{"compound": "HfO2", "space_group": "Pca21", "system": "-1% biaxial strain in the (001) plane", "method": "DFT (r2SCAN)", "a [Å]": 5.194, "b lattice parameter [Å]": 4.980, "unit cell dimension c [Å]": 5.091, "mass density [g/cm³]": 10.62, "mean distance to the closest neighbouring atom [Å]": 2.052, "shortest bond length from Hf to its first coordination sphere [Å]": 2.022, "experiment": "unstrained HfO2 (phase not stated): density 10.108 g/cm³ (X-ray diffraction)"}
{"compound": "hexagonal SrNi2Ga3", "space_group": "No. 191", "method": "MS0", "density of states N(E) averaged over approximately EF ± 0.2 eV [states/eV per atom]": 0.715}
{"compound": "Ta2AlC", "space_group": "Cm", "method": "HSE03", "volume [Å³ per atom]": 14.3}
{"compound": "rhombohedral AgCu", "space_group": "No. 166", "method": "WC", "calculated bandgap [eV]": 0.00}
{"compound": "hexagonal Hf3TiC2N2", "space_group": "No. 187", "method": "DFT-PBEsol", "remark": "without LO-TO splitting", "ω_max(Γ) [cm-1]": 723}
{"compound": "tetragonal Ni3FeAl4", "space_group": "No. 123", "method": "DFT-PBEsol", "elastic stiffness coefficient c33 [GPa]": 227.2, "elastic stiffness coefficient c44 [GPa]": 131.2, "ν (Hill average)": 0.289, "aggregate compressional wave velocity VP [km/s]": 6.979, "polycrystalline transverse sound velocity [km/s]": 3.804, "θD^el [K]": 557.3}
{"compound": "YGaF6", "space_group": "Fm-3m", "system": "+2% biaxial strain in the (001) plane, other dimensions held", "method": "DFT-PBEsol", "calculated bandgap [eV]": 6.35}
{"compound": "trigonal SnInAsSe", "space_group": "No. 156", "method": "PET-OMAD-S+D3(BJ) (machine-learned potential)", "volume [Å³ per atom]": 26.5}